Computed values

Formula  Symmetry  System  Theory  Calculated bandgap energy [eV]
tetragonal PbSSe$_2$Sn$_2$  I4/mmm  -  DFT-PBEsol  0.00
orthorhombic GaS$_4$Se$_2$Ta$_4$Te$_2$  Imm2  -  DFT-HSE06  0.00
Hf2TiO6  P42/mnm  (001) surface, 9.4 Å film  GW (G0W0@r2SCAN)  5.27
monoclinic K$_2$Na$_2$O$_4$Pb  C2/m  -  DFT-HSE06  2.31